First-principles data

hydroxylated (001) surface of monoclinic HfO2 with 7.6 bridging OH groups per nm², Cl atom (bonded to Hf, and to Hf of the surface) of intact adsorbed HfCl4, adsorbed at an areal density of 0.95/nm² by HSE06 ΔSCF on r²SCAN+rVV10 geometries (remark: its lab check passed, but had no case like this; partly dissociated, with a bond stretched by over 18%) → binding energy Eb of the chlorine 2p3/2 level with respect to the vacuum level of the surface without adsorbates (calibrated to one measured line) 203.34 eV
hydroxylated (0001) slab of wurtzite ZnO (bridging OH: 5.6 nm⁻²), Cl atom (in Cl2HSi; bonded to Si; Cl-Si 2.11 Å) of reacted SiHCl3 (split into Cl2HSi (on O) and Cl (on Zn)), adsorbed at an areal density of 0.92/nm² by HSE06 ΔSCF on r²SCAN+rVV10 geometries (remark: its lab check passed, but had no case like this; the slab has an unscreened polarization field; the slab's own field lowers the top's lines by roughly 0.2 eV against the substrate's; other products may be lower) → binding energy Eb of the chlorine 2p3/2 level with respect to the vacuum level of the surface without adsorbates (calibrated to one measured line) 203.34 eV
amorphous Al2O3 with 7.2 F atoms/nm², Cl atom (bonded to Cl) of intact adsorbed Cl2, adsorbed at an areal density of 0.90/nm² by r²SCAN ΔSCF on r²SCAN+rVV10 geometries (remark: its lab check passed, but had no case like this; one small patch, and a learned potential made the glass; the surface is metastable, as it has a lower form; less sure, as electrons probably drifted into a level that the hole pulls down) → binding energy Eb of the chlorine 2p3/2 level with respect to the vacuum level of the surface without adsorbates (calibrated to one measured line) 207.29 eV
clean NiSi(010) (Pnma setting, b the shortest axis), Cl atom (bonded to In, and to Ni of the surface) of intact adsorbed InCl3, adsorbed at an areal density of 0.89/nm² by r²SCAN ΔSCF on r²SCAN+rVV10 geometries (remark: its lab check passed, but had no case like this; the thin slab distorts; the surface is metastable, as it has a lower form; partly dissociated, with a bond stretched by over 18%; at best metastable, as a reacted form is lower) → Cl 2p3/2 BE (vs. EF, one-point calibration to experiment) 198.26 eV